First-principles data

At the r²SCAN level, ZrNbRu2 in P4/mmm shows a D(E) averaged from about 0.2 eV below to about 0.2 eV above EF of 0.870 states/eV per atom, a mean Fermi velocity ⟨vF⟩ of 3.457 10⁵ m/s, a direction-averaged ωp of 4.834 eV, an ωp (basal plane) of 4.861 eV, a Drude plasma energy ħω_p along the c axis of 4.779 eV and a directionally averaged resistivity–mean free path product of 9.816 10⁻¹⁶ Ω m².
According to GGA-PBEsol, Ti3VO6 in R3 has a D(E) averaged from about 0.4 eV below to about 0.4 eV above EF of 0.511 states/eV per atom, a spin polarisation in the vicinity of the Fermi level of -6.50 %, a modulus of rigidity (Hill average) of 87.60 GPa, a Young's modulus (Voigt–Reuss–Hill average) of 233.1 GPa, a largest normal-mode wavenumber at the simulation cell's Brillouin-zone center of 572.8 cm^-1 and a maximum atom-resolved spin moment of 1.379 μ_B.
At the SevenNet-0 (machine-learned potential) level, Y2Ag3 in I4/mmm shows a B0 of 70 GPa.
At the HSE06+D3(BJ) level, GeBiTe3 in R-3 (+4.5% uniaxial strain along [1-100], other dimensions held) shows a computed direct band gap of 0.541 eV, an elastic strain energy of 13.14 meV per atom and a σ (uniaxial, tension positive) of 2.874 GPa.
According to AM05+U, GdLaON in P2/m has a total magnetic moment per atom of 1.75 μ_B/atom.
According to HSE, Rb6Te2SeS in P3 has a computed direct band gap of 2.760 eV.
According to HISS, RuGa2Al6 in P-62m (remark: without LO-TO splitting) has a highest-frequency Γ mode without LO–TO splitting of 349 cm^-1.
According to r2SCAN+rVV10, Ta3W4Ru in Pmm2 has a D(E) averaged from about 0.2 eV below to about 0.2 eV above EF of 0.674 states/eV per atom.
At the r²SCAN level, Sn3SiGe4 in Cm (remark: without LO-TO splitting) shows a highest-frequency Γ mode without LO–TO splitting of 344 cm^-1.
At the r²SCAN level, Ti6RuAlC4 in P-6m2 shows an E_form of -0.88 eV atom⁻¹.
According to DFT-LDA, BeSe in P-3m1 has a computed direct band gap of 4.155 eV. Experiment gives BeSe (zincblende, F-43m) a smallest direct gap of 5.5 eV (direct gap at zone centre).
According to CHGNet 0.3.0 (machine-learned potential), AgAlSe2 in P3m1 (remark: without LO-TO splitting) has a highest-frequency Γ mode without LO–TO splitting of 276 cm^-1.